Calculated properties

r²SCAN+U predicts that Ni3Mn2V(PO4)6 (space group P1) has an opposite-spin valence band edge below the VBM of 0.17 eV and a spin splitting between the conduction band edges of 1.17 eV.
r²SCAN+U gives perovskite VErO₃ an opposite-spin valence band edge below the VBM of 2.40 eV and a spin splitting between the conduction band edges of 0.96 eV.